{"compound": "BaRh2B2", "space_group": "I4/mmm", "system": "(101) surface, 7.3 Å film", "method": "rMS-RPBEl", "remark": "doubtful: it includes the strain energy of another functional's geometry", "surface energy [J m⁻²]": 1.35}
{"compound": "ZrNiSi", "space_group": "P63mc", "system": "(11-20) surface, 6.0 Å film", "method": "HSE12s", "remark": "doubtful: it includes the strain energy of another functional's geometry", "surface energy [J m⁻²]": 2.34}
{"compound": "orthorhombic Ga5N2P3(100)", "space_group": "Imm2", "system": "3.6 Å film", "method": "LDA", "remark": "doubtful: it includes the strain energy of another functional's geometry", "surface energy [J m⁻²]": 0.75}
{"compound": "monoclinic Pb3SSeTe(110)", "space_group": "C2/m", "system": "12.4 Å film", "method": "PET-MAD-S 1.6 (machine-learned potential)", "surface energy [J m⁻²]": 0.24}
{"compound": "tetragonal SSn(100)", "space_group": "P4/nmm", "system": "10.4 Å film", "method": "r²SCAN", "surface energy [J m⁻²]": 0.25}
{"compound": "β-Cr2N(10-10)", "space_group": "P-31m", "system": "12.3 Å film", "method": "PBEsol", "surface energy [J m⁻²]": 2.88}
{"compound": "tetragonal CrRh(110)", "space_group": "P4/mmm", "system": "9.2 Å film", "method": "r²SCAN", "remark": "doubtful: the reference from which the result counts may be unsound", "surface energy [J m⁻²]": 1.60}
{"compound": "tetragonal AsRh2SiSr(100)", "space_group": "I4mm", "system": "8.2 Å film", "method": "PBEsol", "surface energy [J m⁻²]": 1.31}